compound, symmetry, theory, result
Li2SbAs, #14, DFT (r2SCAN), net magnetic moment μ 0.00 μ_B/atom
TiBF, #164, r²SCAN+rVV10, flat-surface absorptance averaged over the solar spectrum 51 %; plasmonic quality factor −ε1/ε2 at 633 nm 0.00; reflectance at 633 nm 36 %; polarization-dependent reflectance difference (633 nm) 11 points
BiClF2, #160, optB86b-vdW, theoretical smallest direct gap 4.36 eV
Ba2GeI6, #157, r²SCAN+rVV10, calculated density 5.24 g/cm³; energy relative to the most stable decomposition products 41 meV/atom; cohesive energy of the solid 3.37 eV atom⁻¹